Calculated properties

| compound | symmetry | theory | density of states within about 0.4 eV of the Fermi level [states/eV per atom] |
|---|---|---|---|
| SbB5P6 | Amm2, orthorhombic | vdW-DF-cx | 0.279 |